DFT results

DFT-r2SCAN run on SrPdAu4 (P-6m2), (11-22)-oriented surface finished: WF = 4.08 eV
DFT-r2SCAN run on VMnGa5 (Cmmm), (110)-oriented surface finished: surface energy = 1.12 J/m2
strained cells' stresses (r2SCAN) run on ScVO2(SO3)2 (P2_1/c) finished: longitudinal modulus used as AMSET input = 84 GPa
r2SCAN+rVV10, for the best-conducting or the mean polarisation run on In5Bi3 (I4/mcm) finished: E_pl of the lowest plasmon mode (best-conducting or average polarization) = 12.81 eV